| formula | case | method | d(Cu–O) for the 2 closest O atoms [angstrom] | Cu–O stretching force constant for the 2 nearest O neighbors [eV/Å²] | Cu–O distance (3rd to 4th nearest O atoms) [angstrom] | Cu–O stretching force constant for the 3rd to 4th nearest O atoms [eV/Å²] | 5th to 6th shortest Cu–O interatomic distance [angstrom] | radial spring constant between copper and the 5th to 6th closest oxygen atoms [eV/Å²] |
|---|---|---|---|---|---|---|---|---|
| α-Al$_{2}$O$_{3}$ | point defect Cu$_\text{i}$, +2 charge state with 1 unpaired e⁻ | r2SCAN | 1.92 | 9.4 | 2.01 | 6.3 | 2.03 | 5.8 |